{"compound": "Ca3Hf2TaN6", "space_group": "C2/m", "method": "r²SCAN", "ε′(633 nm)": 4.6, "ε″(633 nm)": 0.39}
{"compound": "K3CeNb2O8", "space_group": "P-3m1", "method": "HSE", "theoretical E_gap [eV]": 3.32}
{"compound": "Na3Ce2AgSe6", "space_group": "C2/m", "method": "r2SCAN+rVV10", "average net Bader charge per Na atom [e]": 0.86, "average net Bader charge per Ag atom [e]": 0.43, "average net Bader charge per Ce atom [e]": 1.86, "average net Bader charge per Se atom [e]": -1.12}
{"compound": "Sc2MgIr4Ga", "space_group": "P4/mmm", "method": "r²SCAN", "elastic constant C11 [GPa]": 314, "elastic constant C12 [GPa]": 118, "elastic constant C13 [GPa]": 137, "elastic constant C33 [GPa]": 290, "elastic constant C44 [GPa]": 97.7, "elastic constant C66 [GPa]": 76.9}